formula & space group & system & functional & remark & result \\
\hline
baddeleyite (ZrO2) & - & (C_O + Sr_Zr) complex, defect charge +2, O site with CN = 3, host d(O–Zr) = 2.05–2.16 Å & DFT (r2SCAN) & such values missed their lab check & initial-state O 1s binding-energy shift from the perfect crystal (one atom 4.9 Å from the defect's centre) 0.14 eV; initial-state O 1s binding-energy shift from the perfect crystal (one atom 5.3 Å from the defect's centre) 0.63 eV; initial-state O 1s binding-energy shift from the perfect crystal (one atom 5.8 Å from the defect's centre, the lower in value of 2 sorts there) 0.56 eV; initial-state O 1s binding-energy shift from the perfect crystal (one atom 5.8 Å from the defect's centre, the higher in value of 2 sorts there) 0.68 eV \\
monoclinic HfO2 & P21/c, No. 14 & (Ti_Hf + N_i) complex, net charge +1 e & DFT (r2SCAN) & such values missed their lab check & initial-state O 1s binding-energy shift from the perfect crystal (one atom 2.9 Å from the defect's centre) 0.29 eV; initial-state O 1s binding-energy shift from the perfect crystal (one atom 3.1 Å from the defect's centre) 0.12 eV; initial-state O 1s binding-energy shift from the perfect crystal (one atom 3.2 Å from the defect's centre) 0.19 eV; initial-state O 1s binding-energy shift from the perfect crystal (one atom 3.5 Å from the defect's centre) 0.29 eV; initial-state O 1s binding-energy shift from the perfect crystal (one atom 3.7 Å from the defect's centre) 0.14 eV; initial-state O 1s binding-energy shift from the perfect crystal (one atom 5.4 Å from the defect's centre) 0.37 eV \\
HfZrO4 & Pc & Ga on Hf's site next to Y on Zr's site, polar orthorhombic phase, Hf and Zr in alternate (001) planes, charge 0 & DFT (r2SCAN) & such values missed their lab check & initial-state O 1s binding-energy shift from the perfect crystal (one atom 3.0 Å from the defect's centre) -0.31 eV; initial-state O 1s binding-energy shift from the perfect crystal (one atom 3.1 Å from the defect's centre) -0.42 eV; initial-state O 1s binding-energy shift from the perfect crystal (one atom 3.2 Å from the defect's centre) -0.10 eV; initial-state O 1s binding-energy shift from the perfect crystal (one atom 3.4 Å from the defect's centre) 0.26 eV; initial-state O 1s binding-energy shift from the perfect crystal (one atom 3.6 Å from the defect's centre, the lower in value of 2 sorts there) -0.44 eV; initial-state O 1s binding-energy shift from the perfect crystal (one atom 3.6 Å from the defect's centre, the higher in value of 2 sorts there) 0.15 eV \\
HfSiO4 & I41/amd & N on O's site next to a vacancy of O, charge +3 & DFT (r2SCAN) & such values missed their lab check & initial-state O 1s binding-energy shift from the perfect crystal (one atom 3.1 Å from the defect's centre) 1.33 eV; initial-state O 1s binding-energy shift from the perfect crystal (one atom 3.2 Å from the defect's centre) 0.90 eV; initial-state O 1s binding-energy shift from the perfect crystal (one atom 3.3 Å from the defect's centre) 1.11 eV; initial-state Si 2p binding-energy shift from the perfect crystal (one atom 3.5 Å from the defect's centre, the lower in value of 2 sorts there) 1.16 eV; initial-state Si 2p binding-energy shift from the perfect crystal (one atom 3.5 Å from the defect's centre, the higher in value of 2 sorts there) 1.31 eV; initial-state O 1s binding-energy shift from the perfect crystal (mean over 2 atoms 3.7 Å from the defect's centre) 0.58 eV \\